DFT results

Q: What does r²SCAN give for Eu₂BN₂I (P2₁/m, #11)?
A: The Pugh ratio (K/G) is 2.32, the longitudinal wave velocity is 3.25 km s⁻¹, the S-wave velocity V_S is 1.70 km s⁻¹, the mean sound velocity v_m is 1.90 km s⁻¹, the Debye temperature θ_D is 199 K and the κ_L,min is 0.46 W m⁻¹ K⁻¹.

Q: What does r²SCAN give for ZnPd₃Ba₂ (Pmm2, #25)?
A: The mean Bader effective charge Q_B of Ba is 1.27 e, the mean Bader effective charge Q_B of Pd is -0.83 e and the mean Bader effective charge Q_B of Zn is -0.06 e.

Q: What does r2SCAN+rVV10 give for LiNaKI₃ (P2₁/m, #11)?
A: The calculated min. direct gap (incl. SOC) is 4.16 eV.

Task: estimate the r²SCAN result for ZnPd₆Sr₂B (R3̄m, #166).
Answer: heat of formation -0.58 eV/atom